{"formula": "Li₃YSb₂", "sg": "P-3m1, #164", "case": "(01-12) surface", "xc": "r2SCAN+rVV10", "surface energy γ [J/m2]": 0.74}
{"formula": "Ti₅N₄", "sg": "I4/m, #87", "xc": "r2SCAN", "remark": "the magnetic order is undecided", "net magnetic moment μ [μB per atom]": 0.00}
{"formula": "ZnMo₃Se₄", "sg": "P1, #1", "xc": "r2SCAN, on the structure from r2SCANh", "ion-clamped dielectric constant from the r2SCAN meta-GGA": 13.83}
{"formula": "BePtS2", "sg": "P42/mmc", "case": "carriers: both", "xc": "PBEsol, with HSE06's band energies", "hole momentum relaxation time [fs]": 96, "absolute value of the Seebeck coefficient S at p = 10¹⁸ cm⁻³ (p-type, same model) [μV K⁻¹]": 470, "percentage of hole resistivity due to acoustic phonon scattering (rounded to the nearest 5%) [%]": 10, "density of states effective mass m*_d of holes from HSE06 bands [m0]": 1.09, "ambipolar mobility μ_a [cm²/(V s)]": 311}
{"formula": "Th2S3-type dititanium trioxide", "sg": "Pnma, #62", "observed": "Ti2O3 (β, R-3c): formation enthalpy -1520.9 kJ/mol (298 K)", "xc": "r2SCAN+U", "heat of formation [eV per atom]": -3.06}
{"formula": "Ba₅Bi₆O₁₈", "sg": "R3, #146", "xc": "r2SCAN", "modulus of rigidity (G) [GPa]": 55, "tensile modulus [GPa]": 140}
{"formula": "Li₅SbO₅", "sg": "C2/m, #12", "xc": "r2SCAN", "ρ [g/cm^3]": 3.59, "energy relative to the most stable decomposition products [meV per atom]": 31, "atomization energy per atom [eV per atom]": 4.23}
{"formula": "Gd₈Sc₈W₇TeO₄₈", "sg": "P1, #1", "xc": "Meep, on r2SCAN with the gap of HSE06", "wire-grid polarisation extinction ratio for 193 nm light [dB]": 39.5, "WGP transmittance at 193 nm [%]": 29}
{"formula": "tetragonal dimolybdenum nitride", "observed": "Mo2N (phase not stated): bulk modulus 301 GPa", "xc": "r2SCAN", "compression modulus [GPa]": 319}
{"formula": "GaRh₃O₆", "sg": "R3, #146", "xc": "r2SCAN", "volume per atom [Å³/atom]": 10.4}
{"formula": "Tl₄SrPbTi₂S₈", "sg": "P2, #3", "xc": "r2SCAN+rVV10", "heat of formation [eV per atom]": -1.11}
{"formula": "orthorhombic zinc germanium dinitride", "case": "temperature: 300", "xc": "Boltzmann equation in r2SCAN", "r2SCAN direction-averaged lattice thermal conductivity κ_L at 300 K [W/m-K]": 63.0, "lowest principal lattice thermal conductivity at 300 K from the phonon Boltzmann equation with r2SCAN force constants [W/m-K]": 60.92, "r2SCAN Boltzmann-transport lattice thermal conductivity anisotropy (highest/lowest direction) at 300 K": 1.07, "mean fractional phonon linewidth at T = 300 K from r²SCAN Boltzmann transport calculations [%]": 0.72, "ratio of coherence conductivity κ_c to total lattice thermal conductivity κ_L at 300 K (BTE with the r2SCAN functional) [%]": 0.33}